- Li2HgMnCl6 (R3): r2SCAN+U magnitude of the spin contribution to the manganese magnetic moment in the presence of SOC 4.47 Bohr magnetons
- Fe7Pt6 (#166): DFT (r2SCAN) magnitude of the spin contribution to the platinum magnetic moment in the presence of SOC 0.33 Bohr magnetons, net spin magnetic moment including spin–orbit interaction 22.23 μB per formula unit
- Sr2CaReO6 (#14): DFT (r2SCAN) magnitude of the spin contribution to the rhenium magnetic moment in the presence of SOC 0.41 Bohr magnetons, net spin magnetic moment including spin–orbit interaction 0.94 μB per formula unit
- Cs2NaCmBr6 (#225): r2SCAN+rVV10 Cm-site μ_spin magnitude (incl. SO coupling) 6.55 Bohr magnetons, net spin magnetic moment including spin–orbit interaction 6.84 μB per formula unit